First-principles data

Crystal; Symmetry; System; Theory; Remark; E_f [eV]
ZnCuLaMg; No. 216; neutral zinc antisite on the magnesium site, 32-atom supercell, elemental reference states; HSE06 hybrid DFT; doubtful: it includes the strain energy of another functional's geometry; 0.18
MgS; Pmmn; neutral S interstitial, 72-atom cell, S-rich; SevenNet-l3i5 (machine-learned potential); -; 0.68
K2B2S7; No. 2; neutral sulfur vacancy (site 3 of 4), 44-atom supercell, elemental reference states; DFT-LDA; doubtful: it includes the strain energy of another functional's geometry; 1.06
Ga12TiY3; No. 123; neutral gallium vacancy (site 3 of 5), 32-atom supercell, elemental reference states; r²SCAN+D3(BJ); -; 0.75
CoFeLaB2; No. 119; neutral boron vacancy, 25-atom supercell, elemental reference states; r²SCAN+rVV10; -; 2.45
Pb2CdSnTe4; R3m; neutral Pb vacancy (site 1 of 2), 32-atom cell, from the pure elements; r²SCAN+rVV10; -; 1.58
Nb2W2STe7; P3m1; neutral Te interstitial, 36-atom cell, from the pure elements; rVV10; doubtful: the cell, or its vacuum, may be too small for this result; 2.10
Zn3Mg4O7; No. 146; neutral oxygen vacancy (site 2 of 3), 28-atom supercell, elemental reference states; r2SCAN meta-GGA; -; 5.71
Ca3Pd2In3Ge; P31m; neutral Ca interstitial, 27-atom cell, from the pure elements; DFT-LDA; doubtful: it includes the strain energy of another functional's geometry; 1.65
ordered MgIn4.5Ga0.5; No. 123; neutral indium vacancy (site 3 of 4), 24-atom supercell, elemental reference states; HSE06 hybrid DFT; doubtful: it includes the strain energy of another functional's geometry; 0.39
NiCo2Fe5; No. 139; neutral nickel antisite on the cobalt site, 32-atom supercell, elemental reference states; MACE-MPA-0 (machine-learned potential); -; 0.25
AlGa5P4Sb2; No. 25; neutral gallium vacancy (site 2 of 3), 48-atom supercell, elemental reference states; PET-MAD-S 1.6 (machine-learned potential); -; 2.61